Within DFT (PBEsol), Na3LiNb4O12 in R-3 is found to have a density of 4.28 g/cm^3.